Calculated properties

Task: estimate the rev-vdW-DF2 result for VSn2TaTe7Se (Pm).
Answer: ΔHf -0.2 eV atom⁻¹